Crystal  Symmetry  System  Method  Remark  Result  measured
zinc-blende Si0.5Ge0.5  -  Mn(i) center, atomically ordered alloy, global-minimum geometry for each charge state q  DFT-HSE06  not checked against measurements  (+2/+1) level relative to the valence band maximum 0.38 eV; pressure coefficient of ε(+2/+1) − EV -27 meV/GPa; pressure coefficient of the energy separation from the (+2/+1) level up to the CBM 9 meV/GPa  -
silicon  -  Tc(Si) center, ground-state structure at each charge state q  DFT-r2SCAN  one charge would lose its carrier to a band  (+1/0) level relative to the valence band maximum -0.15 eV; pressure coefficient of ε(+1/0) − EV -12 meV/GPa; pressure coefficient of the energy separation from the (+1/0) level up to the CBM -5 meV/GPa  Si (Fd-3m): defect level below the conduction band 0.35 eV (for Tc, donor)
monoclinic hafnium oxide  P21/c  Sn(Hf) center, net magnetization 1 μB (q = -1), 0 μB (q = -2)  DFT-HSE06  one charge is never the lowest (negative U)  (−1/−2) level relative to the valence band maximum 4.34 eV; (−1/−2) level's depth below the conduction band minimum 1.38 eV  -
2Cl_S (adjacent sites, opposite S planes) in freestanding 1L 2H-MoS2  -  -  dielectric-dependent range-separated hybrid r2SCAN  such values missed their lab check  (0/−1) level relative to the valence band maximum 2.64 eV; (0/−1) level's depth below the conduction band minimum 0.11 eV; (0/-1) transition level referenced to vacuum -4.02 eV  -
indium phosphide  -  Li(In) center, ground-state structure at each charge state q  DFT-HSE06  -  (−1/−2) level relative to the valence band maximum 0.31 eV; pressure coefficient of ε(-1/-2) − EV -18 meV/GPa; pressure coefficient of the energy separation from the (-1/-2) level up to the CBM 107 meV/GPa  -
monoclinic gallium oxide  -  Pd(i) center  DFT-HSE06  a lower state may be missing; less sure for a partly filled d or f shell; the host's gap may be too narrow; this method missed its lab check  (+4/+2) level relative to the valence band maximum 1.18 eV; (+4/+2) level's depth below the conduction band minimum 3.05 eV; (+2/+1) level relative to the valence band maximum 2.08 eV; (+2/+1) level's depth below the conduction band minimum 2.14 eV; (+1/0) level relative to the valence band maximum 2.81 eV; (+1/0) level's depth below the conduction band minimum 1.41 eV  -
2H-tungsten diselenide  P63/mmc  Ru(i) center  DFT-HSE06  a lower state may be missing; less sure for a partly filled d or f shell; a charge may not be stable; this method missed its lab check  (+2/+1) level relative to the valence band maximum 0.27 eV; (+2/+1) level's depth below the conduction band minimum 1.25 eV; (−1/−2) level relative to the valence band maximum 1.34 eV; (−1/−2) level's depth below the conduction band minimum 0.18 eV  -
ZrO2  P42/nmc  Si on O's site  r2SCAN with HSE06 band edges  an unsure finite-size correction; the host's gap may be too narrow  (+6/+4) level relative to the valence band maximum 4.41 eV; (+6/+4) level's depth below the conduction band minimum 1.30 eV  -
β-silicon nitride  -  (H(i)–C(Si)) defect complex, net magnetization 1 μB (q = -2), 0 μB (q = -3), metastable geometry for q = -2  DD-r2SCAN  one charge is never the lowest (negative U)  (−2/−3) level relative to the valence band maximum 4.56 eV; (−2/−3) level's depth below the conduction band minimum 2.39 eV  -
substitutional Mo on the W site with an adjacent H adatom in freestanding single-layer 2H-WS2  -  -  r2SCAN+rVV10  the same atoms are lower as another defect; such values missed their lab check  (+1/0) level relative to the valence band maximum 0.87 eV; (+1/0) level's depth below the conduction band minimum 1.10 eV; (+1/0) transition level referenced to vacuum -5.08 eV  -
cubic scandium oxide  Ia-3  Cl(O) center  DD-RSH-CAM  the host's gap may be too wide; this method missed its lab check  (+1/0) level relative to the valence band maximum 6.03 eV; (+1/0) level's depth below the conduction band minimum 1.25 eV; (0/−1) level relative to the valence band maximum 6.32 eV; (0/−1) level's depth below the conduction band minimum 0.95 eV  -
4H-silicon carbide  P63mc  Cu(Si) center, at the h site of Si, total magnetic moment 2 μ_B for q = -1 and 1 μ_B for q = -2  HISS  this method missed its lab check  (−1/−2) level relative to the valence band maximum 2.08 eV; (−1/−2) level's depth below the conduction band minimum 1.60 eV  -
rutile titanium dioxide  P42/mnm  Pt(Ti) center  DFT-HSE06  spin-orbit coupling matters here, and is left out; less sure for a partly filled d or f shell; a charge may not be stable; the host's gap is unsure  (0/−1) level relative to the valence band maximum 2.93 eV; (0/−1) level's depth below the conduction band minimum 0.48 eV; (−1/−2) level relative to the valence band maximum 3.15 eV; (−1/−2) level's depth below the conduction band minimum 0.26 eV  -
gallium nitride  -  Si(Ga) center  r2SCAN with HSE06 band edges + a hydrogenic model with r2SCAN's band mass  the host's gap may be too narrow; this method missed its lab check  (+1/0) level relative to the valence band maximum 3.19 eV; (+1/0) level's depth below the conduction band minimum 0.03 eV  GaN (P63mc): defect level below the conduction band 0.4 eV (for Si, deep trap associated with Si, not the shallow donor); GaN (wurtzite, P63mc): defect level below the conduction band 29 meV (for Si, donor, infrared spectroscopy)
interstitial Mo in OSG (SiCOH) (a quarter of bridging linkages CH2)  -  ensemble mean over amorphous models, lowest-energy site in each  PBEsol on r2SCAN geometries  not checked against measurements; the glass is a bond-switching model; inside a band  (+3/+2) level relative to the valence band maximum -0.51 eV  -
sinoite (disilicon dinitride oxide)  -  Au(i) center  DD-RSH-CAM  a lower state may be missing; spin-orbit coupling matters here, and is left out; the carriers may be the host's own; less sure for a partly filled d or f shell; a charge may not be stable; the host's gap may be too wide; this method missed its lab check  (+3/+2) level relative to the valence band maximum 0.39 eV; (+3/+2) level's depth below the conduction band minimum 7.72 eV; (+2/+1) level relative to the valence band maximum 0.47 eV; (+2/+1) level's depth below the conduction band minimum 7.63 eV  -
B-tantalum pentoxide  -  La(Ta) center  r2SCAN with HSE06 band edges  less sure for a partly filled d or f shell; the host's gap is unsure  (+2/0) level relative to the valence band maximum 1.15 eV; (+2/0) level's depth below the conduction band minimum 3.59 eV; (0/−2) level relative to the valence band maximum 1.59 eV; (0/−2) level's depth below the conduction band minimum 3.15 eV  -
alpha-quartz silica  -  Ag(i) center, net magnetization 0 μB (q = +1), 1 μB (q = 0)  HISS  one charge is never the lowest (negative U); this method missed its lab check  (+1/0) level relative to the valence band maximum 7.15 eV; (+1/0) level's depth below the conduction band minimum 1.82 eV  -
aluminum arsenide  -  C(i) center  G0W0@r2SCAN + r2SCAN relaxation energies  a lower state may be missing; a charge may not be stable; not converged with the cell's size; not checked against measurements  (−1/−2) level relative to the valence band maximum 1.92 eV  -
CuAu-ordered Ga0.5Al0.5As  P-4m2  Cl(i) center, alloy with an ordered atomic arrangement  DD-RSH-CAM  a lower state may be missing; this method missed its lab check  (+1/−1) level relative to the valence band maximum 1.01 eV; (+1/−1) level's depth below the conduction band minimum 1.03 eV  -
cassiterite (tin dioxide)  -  Ga(Sn) center  DD-RSH-CAM  the carriers may be the host's own; a charge may not be stable; the host's gap may be too wide; this method missed its lab check  (+1/0) level relative to the valence band maximum 1.28 eV; (+1/0) level's depth below the conduction band minimum 2.86 eV  -
aluminum nitride  -  Na(Al) center, ground-state structure at each charge state q  DD-r2SCAN  not checked against measurements  (−1/−2) level relative to the valence band maximum 2.40 eV; pressure coefficient of ε(-1/-2) − EV 3 meV/GPa; pressure coefficient of the energy separation from the (-1/-2) level up to the CBM 41 meV/GPa  -
diamond-cubic Ge  Fd-3m  Cu on Ge's site, net spin 1 μB at charge -2 and 0 μB at charge -3  DD-r2SCAN  -  (−2/−3) level relative to the valence band maximum 0.58 eV; (−2/−3) level's depth below the conduction band minimum 0.12 eV  -
cubic yttrium oxide  -  Ca(Y) center, lattice site of multiplicity 8 and Wyckoff letter a, bonded to 6 O, bond lengths averaging 2.28 Å  DFT-HSE06  a charge may not be stable; a lower state may be missing; the carriers may be the host's own; the host's gap may be too narrow; not checked against measurements  (+2/+1) level relative to the valence band maximum 0.19 eV; (+2/+1) level's depth below the conduction band minimum 5.46 eV  -